Simulation summary

At the an NMR calculation (GIPAW in PBEsol, calibrated on measured shifts) level, dolomite CaMg(CO3)2 (R-3, no. 148) (element: C) shows a site-averaged ¹³C isotropic shift of 168 ppm.

At the an NMR calculation (GIPAW in r2SCAN-L, calibrated on measured shifts) level, Al2CS (P-3m1, no. 164) (element: C) shows a site-averaged ¹³C isotropic shift of 39.4 ppm.